DFT results

A neutral Ge vacancy in Ti2Mn2Ir2AlGe [P-4m2] (32-atom cell) was studied in PBEsol, where its DOS near E_F (about ±0.4 eV) equals 0.659 states/eV per atom, its spin polarization P close to the Fermi level equals -49.52 %, its total magnetic moment per cell equals 7.597 μ_B and its maximum atom-resolved spin moment equals 2.098 μ_B. Within PBEsol, Tb3Y2Ru2O12 [C2/m] (remark: doubtful) is found to have a DOS near E_F (about ±0.4 eV) of 1.108 states/eV per atom.